Relaxed structures from a DFT study of As on In's site at the P core of the 90° Shockley partial in InP (F-43m)

They can include metastable forms and reference structures, such as a clean host or a free molecule. Learned potentials proposed many of the starting structures, and made any amorphous part.

The defect in the dipole's cell (AsIn287P288), relaxed in r2SCAN:
576
Lattice="20.4103 -20.5032 0.021 22.9027 20.5032 -0.0398 0 0 16.707" pbc="T T T"
P 21.223 -17.525 0.038
In 23.621 -16.664 0.033
P 16.28 -14.098 0.037
P 23.509 -14.105 0.019
In 18.7 -13.241 0.03
P 18.673 -10.681 0.019
In 13.844 -9.816 0.023
In 21.087 -9.825 0.01
P 21.131 -7.264 0.003
In 30.668 -6.474 -0.004
In 8.954 -6.376 0.033
In 16.332 -6.401 0.006
P 37.642 -3.884 0
P 8.854 -3.82 0.033
In 3.957 -2.979 0.032
P 39.647 -0.448 0.022
P 36.884 2.909 0.011
In 39.282 3.847 0.006
In 17.381 3.908 -0.013
P 31.894 6.341 0.042
P 24.601 6.424 -0.016
P 17.443 6.452 -0.007
In 34.332 7.196 0.043
In 19.832 7.296 -0.018
In 27.023 7.264 -0.007
P 19.837 9.849 -0.011
P 27.054 9.826 -0.004
In 15.039 10.628 0.011
In 22.231 10.71 -0.011
In 29.475 10.679 0.015
P 29.441 13.242 -0.001
P 22.171 13.27 -0.005
In 17.362 14.069 -0.015
In 24.58 14.111 -0.009
P 24.444 16.668 -0.01
In 19.598 17.508 -0.006
P 11.427 -10.711 0.052
P 3.516 -0.443 0.103
In 1.085 0.422 0.056
In 8.191 0.401 0.052
In 31.884 3.761 0.093
P 14.993 13.174 0.053
In 33.081 -3.152 0.185
In 14.547 0.596 0.197
P 33.699 -0.693 0.657
In 12.06 0.594 1.471
P 35.618 -0.493 1.768
P 12.754 -3.727 1.94
In 12.673 -6.306 2.044
In 36.403 -2.944 2.031
P 29.97 -0.512 1.981
P 22.948 -0.425 2.044
In 25.393 0.444 1.971
P 11.432 3.039 2.02
P 25.713 2.992 2.046
In 6.763 3.893 2.045
In 13.792 3.944 2.046
In 9.069 7.276 2.029
P 17.635 -17.497 2.122
In 20.05 -16.646 2.126
P 19.916 -14.095 2.115
P 27.086 -14.064 2.073
In 15.027 -13.299 2.132
In 22.323 -13.242 2.107
P 15.036 -10.714 2.117
P 22.282 -10.686 2.096
P 29.447 -10.686 2.069
In 31.857 -9.905 2.073
In 10.222 -9.781 2.132
In 17.46 -9.835 2.11
In 24.681 -9.826 2.09
P 31.835 -7.369 2.067
P 17.513 -7.266 2.108
P 24.708 -7.271 2.081
P 10.234 -7.192 2.118
In 19.938 -6.407 2.094
In 27.107 -6.431 2.072
P 27.199 -3.874 2.057
P 5.221 -3.818 2.127
P 20.095 -3.845 2.093
In 29.592 -3.053 2.06
In 22.519 -2.966 2.068
In 15.279 -2.93 2.062
P 15.908 -0.443 2.116
In 18.279 0.429 2.099
In 40.796 0.46 2.109
P 4.399 2.975 2.094
P 18.51 2.987 2.074
In 35.588 3.562 2.139
In 28.17 3.817 2.052
In 20.901 3.863 2.07
P 35.534 6.208 2.123
P 21.005 6.422 2.072
P 28.247 6.386 2.073
P 13.845 6.478 2.075
In 30.682 7.229 2.129
In 16.247 7.273 2.082
In 23.405 7.288 2.073
P 16.244 9.819 2.097
P 23.434 9.849 2.077
P 30.709 9.811 2.102
In 18.63 10.683 2.077
In 25.847 10.701 2.082
P 18.575 13.239 2.068
P 25.809 13.263 2.08
In 20.956 14.118 2.085
In 28.228 14.125 2.089
P 20.812 16.682 2.089
In 23.21 17.521 2.077
P 22.801 20.066 2.108
In 34.213 -6.53 2.18
In 7.647 -2.919 2.158
In 4.789 0.428 2.155
P 33.045 2.837 2.228
P 34.128 -4 2.317
P 7.241 -0.38 2.27
In 32.305 0.373 2.513
P 12.323 -0.423 3.861
In 28.818 0.427 4.033
P 30.632 -4.072 4.13
P 37.663 -3.83 4.089
In 26.08 -2.986 4.147
In 11.646 -2.887 4.098
P 26.434 -0.439 4.12
As 37.3 0.372 4.075
P 14.928 2.974 4.117
In 10.274 3.939 4.119
In 24.507 3.862 4.138
P 10.264 6.482 4.119
In 17.379 14.104 4.141
P 21.239 -17.51 4.217
In 23.643 -16.658 4.207
P 16.281 -14.138 4.216
P 23.515 -14.104 4.194
In 18.701 -13.257 4.204
In 25.91 -13.251 4.179
P 11.427 -10.707 4.21
P 18.674 -10.697 4.193
P 25.856 -10.698 4.175
In 28.253 -9.873 4.162
In 13.835 -9.779 4.189
In 21.088 -9.834 4.185
P 21.133 -7.275 4.177
P 28.246 -7.331 4.16
P 13.86 -7.194 4.165
In 30.658 -6.594 4.161
In 16.309 -6.368 4.19
In 23.537 -6.403 4.167
In 9.033 -6.245 4.207
P 16.429 -3.804 4.193
P 23.676 -3.846 4.158
P 9.068 -3.638 4.215
In 3.939 -2.989 4.205
In 18.895 -2.963 4.173
In 40.013 -2.931 4.19
P 3.543 -0.445 4.2
P 19.361 -0.431 4.226
In 1.144 0.444 4.186
In 14.72 0.4 4.193
In 21.789 0.443 4.161
P 29.362 2.944 4.166
P 22.089 2.995 4.152
P 7.883 3.104 4.156
In 17.315 3.837 4.154
In 39.354 3.808 4.195
P 31.888 6.334 4.237
P 17.411 6.398 4.168
P 24.617 6.425 4.153
In 34.324 7.205 4.173
In 12.66 7.295 4.162
In 19.803 7.265 4.159
In 27.037 7.282 4.156
P 12.647 9.835 4.159
P 19.824 9.824 4.16
P 27.081 9.851 4.164
In 15.052 10.637 4.19
In 22.219 10.691 4.163
In 29.504 10.729 4.18
P 15.024 13.18 4.226
P 22.169 13.251 4.163
P 29.51 13.31 4.171
In 24.574 14.099 4.166
P 24.434 16.655 4.162
P 39.643 -0.323 4.291
P 36.959 2.783 4.26
In 31.862 3.753 4.297
In 32.926 -3.129 4.401
In 8.365 0.585 4.396
P 32.284 -0.634 5.025
In 10.852 0.586 5.662
P 30.22 -0.627 5.908
P 36.312 -0.387 6.074
In 27.113 -6.442 6.25
P 27.199 -3.887 6.24
In 29.595 -3.115 6.204
In 22.519 -2.972 6.247
In 36.552 -3.001 6.197
In 25.342 0.467 6.228
P 11.439 3.036 6.181
P 18.487 2.982 6.246
P 25.692 3.01 6.238
In 13.828 3.86 6.22
In 20.891 3.85 6.236
In 28.132 3.861 6.223
P 13.841 6.418 6.23
P 21 6.413 6.244
In 9.076 7.283 6.22
In 23.404 7.276 6.24
P 23.431 9.837 6.248
In 18.629 10.681 6.242
P 18.579 13.24 6.225
In 20.966 14.113 6.246
P 20.828 16.679 6.237
P 17.656 -17.485 6.349
In 20.069 -16.633 6.317
P 19.922 -14.084 6.298
P 27.092 -14.063 6.281
In 15.086 -13.227 6.297
In 22.331 -13.237 6.285
P 15.057 -10.662 6.274
P 22.285 -10.681 6.276
P 29.461 -10.671 6.252
In 31.865 -9.86 6.272
In 10.222 -9.78 6.292
In 17.482 -9.815 6.278
In 24.684 -9.821 6.26
P 17.528 -7.256 6.265
P 24.71 -7.267 6.257
P 31.862 -7.316 6.272
P 10.233 -7.192 6.292
In 34.251 -6.483 6.329
In 19.95 -6.402 6.263
In 12.671 -6.305 6.275
P 5.202 -3.846 6.283
P 20.098 -3.846 6.252
P 12.741 -3.721 6.279
In 7.615 -2.925 6.281
In 15.246 -2.912 6.303
P 6.998 -0.436 6.331
P 22.941 -0.432 6.25
In 4.632 0.426 6.323
In 18.12 0.436 6.301
In 40.954 0.488 6.33
P 4.391 2.984 6.283
In 35.679 3.817 6.328
In 6.767 3.889 6.272
P 28.235 6.419 6.254
P 35.58 6.377 6.265
In 16.233 7.258 6.256
In 30.67 7.258 6.298
P 16.242 9.81 6.275
P 30.704 9.832 6.274
In 25.845 10.686 6.252
P 25.801 13.246 6.252
In 28.218 14.104 6.253
In 23.23 17.523 6.256
P 22.934 20.08 6.267
P 34.223 -3.925 6.412
P 15.661 -0.376 6.417
P 33.243 2.95 6.398
In 33.908 0.483 6.677
P 10.577 -0.44 8.038
In 29.122 0.44 8.141
P 26.636 -0.426 8.231
In 37.431 0.45 8.231
P 25.879 -10.647 8.349
In 28.284 -9.817 8.338
P 28.307 -7.261 8.338
P 13.893 -7.235 8.34
In 23.546 -6.393 8.346
In 30.708 -6.43 8.35
P 30.794 -3.863 8.322
P 37.692 -3.893 8.306
P 16.48 -3.842 8.348
P 23.692 -3.831 8.335
In 18.923 -2.982 8.346
In 26.098 -2.955 8.317
In 11.27 -2.908 8.272
P 19.36 -0.448 8.339
In 21.76 0.451 8.318
P 7.94 2.98 8.338
P 22.072 3 8.33
P 29.4 2.979 8.286
P 15.007 3.108 8.332
In 10.3 3.893 8.281
In 17.381 3.908 8.339
In 24.489 3.874 8.324
P 10.261 6.442 8.3
P 24.599 6.43 8.337
P 17.445 6.452 8.342
In 12.661 7.252 8.316
In 19.832 7.3 8.332
In 27.021 7.27 8.346
P 12.652 9.796 8.322
P 27.053 9.831 8.348
P 19.836 9.855 8.334
In 22.234 10.706 8.336
P 22.178 13.265 8.336
In 17.389 14.054 8.32
In 24.588 14.106 8.344
P 24.457 16.662 8.343
In 19.649 17.498 8.349
P 21.244 -17.515 8.408
In 23.639 -16.651 8.393
P 16.295 -14.068 8.399
P 23.523 -14.093 8.374
In 18.719 -13.224 8.389
In 25.907 -13.197 8.354
P 11.423 -10.682 8.387
P 18.681 -10.666 8.374
In 13.846 -9.804 8.369
In 21.097 -9.815 8.365
P 21.137 -7.255 8.357
In 8.953 -6.373 8.383
In 16.332 -6.396 8.358
P 8.852 -3.818 8.385
In 3.971 -2.983 8.386
P 39.791 -0.445 8.38
In 1.165 0.437 8.43
In 8.189 0.403 8.406
P 36.915 2.961 8.404
In 31.879 3.776 8.441
In 39.327 3.886 8.389
P 31.891 6.354 8.384
In 34.318 7.236 8.357
In 15.042 10.643 8.361
In 29.475 10.682 8.365
P 15.006 13.195 8.403
P 29.44 13.245 8.351
P 3.572 -0.442 8.462
In 14.546 0.595 8.549
In 33.196 -3.072 8.573
P 33.972 -0.597 9.135
In 12.059 0.594 9.822
P 36.009 -0.616 10.075
P 12.752 -3.723 10.293
P 30.033 -0.5 10.3
In 25.385 0.453 10.319
P 27.089 -14.061 10.428
P 22.29 -10.68 10.449
P 29.451 -10.681 10.422
In 31.861 -9.902 10.425
In 24.689 -9.818 10.441
P 31.844 -7.364 10.42
P 24.719 -7.263 10.431
In 19.942 -6.399 10.447
In 27.119 -6.421 10.421
In 12.673 -6.301 10.396
P 27.224 -3.861 10.401
P 20.094 -3.839 10.445
In 36.515 -3.13 10.422
In 22.517 -2.96 10.418
In 29.622 -3.044 10.401
In 15.278 -2.928 10.416
P 22.944 -0.42 10.396
P 11.431 3.038 10.371
P 18.51 2.989 10.427
P 25.711 2.999 10.397
In 28.167 3.826 10.404
In 6.767 3.896 10.402
In 13.792 3.943 10.397
In 20.9 3.868 10.424
P 35.514 6.322 10.445
P 21.003 6.427 10.425
P 28.247 6.394 10.425
P 13.845 6.477 10.425
In 9.072 7.279 10.383
In 16.248 7.27 10.431
In 23.405 7.291 10.428
P 16.245 9.816 10.443
P 23.433 9.851 10.431
In 18.632 10.679 10.428
In 25.847 10.701 10.438
P 18.578 13.234 10.423
P 25.809 13.262 10.439
In 20.968 14.091 10.434
In 28.229 14.123 10.446
P 20.839 16.647 10.438
In 23.228 17.513 10.434
P 17.644 -17.499 10.501
In 20.055 -16.64 10.492
P 19.924 -14.088 10.473
In 15.035 -13.257 10.486
In 22.331 -13.236 10.461
P 15.039 -10.681 10.468
In 10.22 -9.772 10.482
In 17.466 -9.819 10.464
P 17.516 -7.253 10.461
P 10.233 -7.185 10.47
In 34.222 -6.534 10.539
P 5.223 -3.82 10.488
In 7.649 -2.923 10.516
P 15.906 -0.441 10.471
In 4.803 0.43 10.531
In 18.276 0.432 10.454
In 40.876 0.458 10.491
P 4.405 2.975 10.456
In 35.549 3.73 10.471
In 30.682 7.238 10.479
P 30.709 9.818 10.453
P 22.863 20.061 10.453
P 7.252 -0.382 10.63
P 33.04 2.884 10.578
P 34.165 -3.993 10.697
In 32.347 0.41 10.885
P 12.32 -0.422 12.215
In 28.828 0.425 12.348
In 37.09 0.429 12.373
P 23.511 -14.109 12.55
In 25.906 -13.255 12.534
P 18.678 -10.685 12.546
P 25.852 -10.703 12.528
In 28.249 -9.879 12.515
In 13.836 -9.767 12.547
In 21.092 -9.829 12.537
P 21.136 -7.271 12.528
P 28.239 -7.338 12.51
P 13.86 -7.184 12.52
In 30.652 -6.608 12.514
In 16.31 -6.363 12.545
In 23.54 -6.401 12.516
P 30.63 -4.086 12.471
P 37.687 -3.893 12.533
P 16.43 -3.8 12.547
P 23.676 -3.844 12.503
In 18.895 -2.96 12.527
In 26.08 -2.984 12.484
In 11.646 -2.888 12.454
P 26.441 -0.437 12.455
P 39.564 -0.435 12.479
In 14.717 0.4 12.548
In 21.789 0.446 12.515
P 29.357 2.944 12.512
P 14.928 2.973 12.47
P 22.089 2.998 12.505
P 36.856 2.971 12.533
P 7.884 3.099 12.511
In 17.314 3.837 12.507
In 39.294 3.843 12.53
In 10.274 3.932 12.472
In 24.508 3.865 12.493
P 17.41 6.397 12.519
P 24.618 6.428 12.509
P 10.261 6.475 12.472
In 34.312 7.234 12.542
In 12.657 7.284 12.514
In 19.801 7.265 12.514
In 27.04 7.281 12.514
P 12.641 9.823 12.512
P 19.82 9.824 12.517
P 27.082 9.851 12.521
In 15.049 10.612 12.54
In 22.218 10.686 12.522
In 29.507 10.727 12.538
P 22.166 13.244 12.526
P 29.51 13.308 12.529
In 17.385 14.055 12.521
In 24.571 14.096 12.526
P 24.432 16.652 12.529
In 19.626 17.526 12.511
P 21.237 -17.52 12.579
In 23.638 -16.662 12.566
P 16.281 -14.102 12.564
In 18.702 -13.244 12.557
P 11.424 -10.685 12.566
In 9.035 -6.25 12.567
P 9.068 -3.642 12.574
In 3.936 -2.992 12.566
P 3.536 -0.449 12.567
P 19.361 -0.428 12.581
In 1.13 0.431 12.571
P 31.882 6.349 12.59
P 15.022 13.15 12.578
In 31.848 3.771 12.659
In 32.919 -3.145 12.776
In 8.364 0.581 12.761
P 32.231 -0.654 13.342
In 10.852 0.583 14.021
P 30.179 -0.649 14.24
In 29.562 -3.139 14.535
P 36.098 -0.498 14.492
P 11.44 3.033 14.536
P 19.903 -14.106 14.648
P 27.083 -14.073 14.636
In 22.313 -13.254 14.638
P 15.053 -10.66 14.63
P 22.273 -10.695 14.628
P 29.444 -10.691 14.606
In 31.849 -9.891 14.626
In 17.479 -9.815 14.632
In 24.672 -9.834 14.612
P 31.83 -7.354 14.627
P 17.527 -7.256 14.618
P 24.695 -7.279 14.608
In 27.097 -6.456 14.6
In 19.95 -6.403 14.616
In 12.672 -6.307 14.635
P 27.169 -3.902 14.582
P 5.199 -3.848 14.643
P 20.1 -3.847 14.603
P 12.742 -3.722 14.636
In 22.522 -2.973 14.596
In 36.477 -3.041 14.605
In 7.613 -2.928 14.639
P 22.948 -0.434 14.599
In 40.77 0.429 14.603
In 25.352 0.463 14.572
P 4.389 2.977 14.639
P 18.487 2.983 14.601
P 25.693 3.007 14.591
In 20.891 3.85 14.59
In 6.763 3.88 14.626
In 13.828 3.857 14.575
In 28.136 3.851 14.581
P 13.839 6.413 14.585
P 20.999 6.412 14.599
P 28.24 6.412 14.61
P 35.561 6.391 14.631
In 16.232 7.25 14.61
In 9.068 7.267 14.573
In 23.403 7.276 14.597
P 16.239 9.799 14.63
P 23.43 9.837 14.608
P 30.706 9.83 14.634
In 18.625 10.67 14.607
In 25.844 10.684 14.609
P 18.573 13.224 14.613
P 25.799 13.245 14.61
In 20.956 14.105 14.61
In 28.216 14.102 14.61
P 20.813 16.664 14.61
In 23.205 17.527 14.612
P 22.815 20.075 14.606
P 17.602 -17.517 14.662
In 20.021 -16.664 14.658
In 15.073 -13.226 14.652
In 10.227 -9.789 14.663
P 10.236 -7.198 14.653
In 34.223 -6.549 14.679
In 15.248 -2.912 14.66
P 6.989 -0.44 14.693
In 4.62 0.418 14.69
In 18.121 0.436 14.656
P 33.21 2.936 14.744
In 35.633 3.831 14.661
In 30.674 7.256 14.663
P 34.17 -4.015 14.771
P 15.661 -0.375 14.772
In 33.77 0.439 15.04
P 10.579 -0.442 16.396
In 29.119 0.424 16.5
In 11.271 -2.91 16.627
P 26.631 -0.436 16.582
In 37.21 0.341 16.641
P 29.401 2.965 16.644
In 10.3 3.889 16.635
In 25.893 -13.212 16.707
P 25.861 -10.665 16.703
In 28.264 -9.842 16.692
P 28.271 -7.292 16.692
P 13.893 -7.244 16.698
In 23.539 -6.4 16.7
P 30.696 -3.921 16.67
P 16.483 -3.846 16.703
P 23.684 -3.838 16.688
In 18.927 -2.985 16.7
In 26.092 -2.965 16.671
P 19.365 -0.45 16.692
In 21.768 0.446 16.671
P 7.941 2.976 16.691
P 22.074 2.996 16.684
P 15.007 3.108 16.688
In 24.491 3.868 16.679
P 10.258 6.436 16.654
In 12.659 7.245 16.672
P 12.647 9.787 16.678
